crystal, space group, case, method, remark, result, experimental value
Ti3VCr2N2, P-3m1, -, DFT-r2SCAN, doubtful, energy of formation -0.80 eV per atom, -
PdPtB, Cm, -, PET-MAD-S 1.6 (machine-learned potential), -, shear modulus (Hill average) 34.15 GPa; Young's modulus (Hill average) 96.41 GPa; highest zone-centre vibration of the computed cell 653.6 cm⁻¹; energy relative to the Pmn21 order 2.511 meV/atom; Poisson's ratio (Hill average) 0.411; longitudinal speed of sound in a polycrystal 4.126 km/s, -
Cu2O, P42/mnm, -, DFT (LDA), -, calculated band gap 0.00 eV, Cu2O (Pn-3m): band gap = 2.0 eV (bulk)
C14H18Ag2Cl4N2, C2/m, under biaxial strain of -3% in the (001) plane, r2SCAN+D3(BJ), -, volume 10.6 Å³ per atom, -